HSE06 predicts that O_i near the a-HfO2/a-InGaZn4O7 interface (0.3 Å into amorphous HfO2 from interface 2, bonded to 1 O at charge +2 and to 1 Hf + 1 In + 1 Zn at charge -2) (remark: one site in one model; a metastable level; includes a wider rearrangement of the stack; the defect moves or rebonds away from this site; not converged with the cell's size; this method missed its lab check) has a transition level above valence band of amorphous InGaZn4O7 (0/-1) of 2.33 eV, a transition level below conduction band of amorphous InGaZn4O7 (0/-1) of 0.14 eV, a transition level above valence band of amorphous HfO2 (0/-1) of 2.34 eV and a transition level below conduction band of amorphous HfO2 (0/-1) of 3.21 eV.
r²SCAN gives an O atom (bonded to 2 In and 2 Zn; to 1 In and 2 Zn without the defect; 3.33 Å from the defect) at an O vacancy holding one H (charge -1; as H on metal; the missing O was bonded to 2 In and 2 Zn; nearest metals Zn at 1.7 Å, In at 1.9 Å, Zn at 2.2 Å, In at 2.4 Å and Zn at 3.3 Å) in amorphous 3:1:1 indium-gallium-zinc oxide (remark: such values missed their lab check; a learned potential made the glass; it may ionize in a larger cell; metals trap two of the electrons, and in HSE06 such forms are almost never as stable as charge +1) a quadrupole coupling C_Q of ¹⁷O of 3.72 MHz and a field-gradient asymmetry η of 0.17.
HSE06 on r2SCAN geometries gives the P vacancy sitting at the In core of the perfect 60° dislocation in InP (F-43m, no. 216) (Burgers vector 1/2⟨110⟩, line along ⟨110⟩, glide plane (111), core structure: glide set, with a 5/7 ring and a single period, one defect per 16.7 Å of line) (remark: not checked against measurements) a most stable charge state (at the core, Fermi level at mid-gap) of 1 e, a most stable charge state (in the bulk, Fermi level at mid-gap) of 1 e, a transition level above the bulk valence band (+3/+1, in the bulk) of 0.28 eV and a transition level above the bulk valence band (+1/-1, in the bulk) of 1.07 eV.
HSE06 gives the (Sr_{La} + N_{O}) complex in hexagonal La2O3 (charge +3, spin 1/2, on the O site with 4 La at a mean 2.39 Å, about C1 symmetry, nucleus: O with 1 N at 1.35 Å, 1 Sr at 2.45 Å and 3 La at 2.52 to 3.26 Å, 1.35 Å from the atom with the most spin, mean of 2 alike) an isotropic ¹⁷O hyperfine coupling a of -21.6 MHz, an axial ¹⁷O hyperfine coupling b (A∥ = a + 2b) of -34.3 MHz, a quadrupole coupling eQVzz/h of ¹⁷O of -12.3 MHz, a field-gradient asymmetry η of 0.34, a net spin on the atom (in its Voronoi cell) of 0.187 electrons and a net s spin on the atom (in its PAW sphere) of 0.003 electrons.
rev-vdW-DF2 predicts that the band of the bend of NH bonded to three Al (the highest in wavenumber of 4 such; one mode per cell) at the reacting site after the step N-H* + HfCl4 → N-HfCl3* + HCl on (NH2 + H)/AlN(10-10) at full coverage (one NH2 atop each surface Al, one H atop each surface N) (simulation cell of 0.9 nm²) (remark: the product may have lower forms) has a harmonic wavenumber of 1073 cm-1.
r²SCAN predicts that a Zn atom (bonded to 4 O; 3.90 Å from the defect) at two interstitial H from a split H2 (charge 0; as one H on metal and a hydroxyl; the metals nearest to either H are Zn at 1.7 Å, Zn at 1.8 Å, Zn at 2.2 Å, In at 2.6 Å and In at 2.8 Å) in amorphous 2:1:3 indium-gallium-zinc oxide (remark: such values missed their lab check; a learned potential made the glass) has a quadrupole coupling C_Q of ⁶⁷Zn of 24.2 MHz and a field-gradient asymmetry η of 0.67.
a collision-limit estimate on PBE0-D3(BJ) predicts that the gas-phase reaction In(C5Me5) → In + C5Me5 (remark: not checked against measurements; spin-orbit coupling is treated only roughly) has a log10 of an upper bound on the high-pressure rate constant in s⁻¹ (200 °C) of -12.3, a log10 of an upper bound on the high-pressure rate constant in s⁻¹ (300 °C) of -7.2 and a log10 of an upper bound on the high-pressure rate constant in s⁻¹ (400 °C) of -3.7.
r2SCAN+rVV10//rev-vdW-DF2 gives the reaction Ni(EtCp)2* → Ni(EtCp)* + (EtCp)* on Ni/Si-terminated NiSi(111) precovered with 1.3 (EtCp) per nm² (A = 1.54 nm²) (remark: this method puts whole depositions too far uphill) a reaction energy (each species adsorbed separately) of -2.67 eV.
rev-vdW-DF2 on r2SCAN+rVV10 geometries predicts that the reaction Si-O + NH3 → Si-NH2 + H-O of one molecule with one Si-O bond in a-CaMgSi2O6 (at one 1.6 Å bond picked as typical, with the attacked Si bonded to 4 O, and the leaving O to 1 Si, 1 Mg and 1 Ca at angles of 118° and 144° to the bond) (remark: not checked against measurements; a learned potential made the glass; other bonds change too; the search is unsure in glasses with a metal) has an energy of the molecule beside the bond before it reacts (relative to the free gas and the empty glass) of 0.63 eV.
HISS predicts that amorphous indium gallium zinc oxide (In:Ga:Zn = 5:1:3 in atomic ratio) with interstitial oxygen (site whose relaxed q = 0 state is a peroxy group, bonds in Å: first O to Zn 1.97 and In 2.35, second O to In 2.11 and 2.16) (remark: a learned potential made the glass; not checked against measurements, and a related check on crystals missed; a single hole may be bound too weakly; one site in one model) has an effective correlation energy U of -0.80 eV.
r2SCAN+rVV10 predicts that the band of the bend of OH bonded to two Hf (mixed with the antisymmetric Hf-O stretch of O bonded to three Hf; the 3rd highest in wavenumber of 4 such; one mode per cell) at the reacting site after the step O-HfCl3* + H2O → O-HfCl2(OH)* + HCl (earlier: HfCl4 binds at O-H and loses Cl as HCl) on HfO2(-111) (monoclinic, hydroxylated, terminal OH 2.3/nm², bridging OH 2.3/nm²) (simulation cell of 1.3 nm²) (remark: such values missed their lab check in r2SCAN+rVV10; the product may have lower forms) has a harmonic wavenumber of 674 cm-1 and a harmonic wavenumber with D in place of H of 525 cm-1.
RPBE//rev-vdW-DF2 predicts that the elementary step CH3CH2OH* → CH3CHOH* + H* on PF3-covered Ru(0001) with 2.9 preadsorbed PF3 per nm² (A = 1.02 nm²) (remark: any barrier to entering the layer is left out) has an energy of the transition state relative to the gas-phase reactant of 0.82 eV.